Calculated properties

- Ag₁₀PtPd [C2/m, monoclinic]: MS2 N(E) within ~0.4 eV of E_F 0.276 states/eV per atom
- CuAg7S4 [Cm]: rVV10 N(E) within ~0.4 eV of E_F 0.090 states/eV per atom, maximum zone-centre phonon frequency ω_max of the modelled cell 266.3 1/cm
- BeNaAs [P4/nmm, tetragonal]: DFT-PBEsol directionally averaged hole effective mass (harmonic mean) 0.267 mₑ, shear modulus (VRH average) 31.96 GPa, Young's modulus (Voigt–Reuss–Hill average) 78.29 GPa, elastic constant C11 120.5 GPa, elastic constant C12 20.15 GPa
- Zn₅Mg₂O₇ [R3m, rhombohedral]: r2SCAN+rVV10 directionally averaged hole effective mass (harmonic mean) 0.849 mₑ
- GaRbBr₂Cl [P1̄, triclinic]: DFT (r2SCAN) E_f -1.59 eV per atom
- Nb₄Ta₃ [I4/mmm, tetragonal], +1.5% (110) biaxial strain: DFT (r2SCAN) lattice constant a 3.297 Å, cell parameter along the c axis 23.44 Å, ρ 11.93 g/cc, average distance from each atom to its closest neighbor 2.833 Å, shortest Nb–neighbor distance in the first coordination shell 2.826 Å, largest Nb–ligand distance in the first coordination shell 2.909 Å
- bismuth sulfochloride [P3m1, trigonal]: HSE06+D3(BJ) (remark: without LO-TO splitting) top zone-centre optical mode 279 1/cm
- Mg2SnGeN4 [Pc]: DFT-PBEsol static dielectric constant 9.8
- Al₃InP₂Sb₂ [Cm, monoclinic], shear strain of +2.25% between the [010] and [001] directions: DSH theoretical bandgap 1.37 eV
- CaLiAs [P6̄m2, hexagonal]: PBEsol0 theoretical smallest direct gap 2.658 eV
- CdBaAsH [P4/nmm, tetragonal]: DFT-PBEsol theoretical smallest direct gap 0.665 eV
- Ge₂Al₃GaO₈ [P1, triclinic]: DFT (r2SCAN) ρ 3.594 g/cc, average distance from each atom to its closest neighbor 1.772 Å, lattice constant a 4.992 Å, b lattice parameter 5.415 Å, cell parameter along the c axis 8.147 Å, avg. distance from Ga to its 4 NNs 1.841 Å